When the dissociation of adsorbed (CH3)2NNH2 into adsorbed CH3N(CH2)NH2 and H on O-precovered Mo(110) (10.7 O atoms per nm²) (1.12 nm² cell) is calculated with harmonic transition-state theory on optB88-vdW//rev-vdW-DF2 (remark: the same calculation in rev-vdW-DF2 missed its lab check on clean surfaces' barriers; the layer rearranges into a higher form than its reference, and a lower one may exist; the layer has a lower arrangement that the search missed; the barrier may be too high, as the path starts above the reactants' lowest state; may be too fast, as any rise to the separated fragments isn't counted), the log10 of the forward rate constant in s⁻¹ (200 °C) is -3.5, the log10 of the forward rate constant in s⁻¹ (300 °C) is -0.7 and the log10 of the forward rate constant in s⁻¹ (400 °C) is 1.3.
We ran harmonic transition-state theory on r2SCAN+rVV10//rev-vdW-DF2 on the step Ru(acac)2(CO)2* → Ru(CH3C(O)CHC(CH2)O)(acac)(CO)2* + H* on the (10-15) face of ruthenium precovered by 5.9 O atoms per nm² (1.69 nm² cell, acac: acetylacetonate) (remark: the same calculation in rev-vdW-DF2 missed its lab check on clean surfaces' barriers; the layer rearranges into a higher form than its reference, and a lower one may exist; the search may have missed a lower arrangement of the layer; may be too fast, as any rise to the separated fragments isn't counted) and found that its log10 of the forward rate constant in s⁻¹ (200 °C) is 2.7, its log10 of the forward rate constant in s⁻¹ (300 °C) is 4.5, its log10 of the forward rate constant in s⁻¹ (400 °C) is 5.8 and its log10 of the reaction probability per collision from the gas (300 °C, if the layer doesn't block it) is 0.0.
We ran harmonic transition-state theory on rev-vdW-DF2 on the surface step CH2* + O* → CH* + OH* on the (100) face of rhodium (remark: this method missed its lab check on barriers) and found that its log10 of the forward rate constant in s⁻¹ (200 °C, per site at unit coverages) is 3.9, its log10 of the forward rate constant in s⁻¹ (300 °C, per site at unit coverages) is 5.3, its log10 of the forward rate constant in s⁻¹ (400 °C, per site at unit coverages) is 6.4 and its log10 of the backward rate constant in s⁻¹ (300 °C, per site at unit coverages) is -0.6.
We ran harmonic transition-state theory on rev-vdW-DF2 on the reaction H2O2* + Cl* → OOH* + HCl* on Ir(111) precovered with 7.8 Cl per nm² (1.03 nm² cell) (remark: this method missed its lab check on clean surfaces' barriers; the layer rearranges into a higher form than its reference, and a lower one may exist; the barrier may be too high, as the path starts above the reactants' lowest state; the saddle has no imaginary mode on a rigid slab; the search may have missed a lower arrangement of the layer; the saddle is mainly another motion than the bond's breaking; may be too fast, as any rise to the separated fragments isn't counted; a reactant or product has no intact minimum) and found that its log10 of the forward rate constant in s⁻¹ (200 °C, per site at unit coverages) is 0.9, its log10 of the forward rate constant in s⁻¹ (300 °C, per site at unit coverages) is 2.9 and its log10 of the forward rate constant in s⁻¹ (400 °C, per site at unit coverages) is 4.3.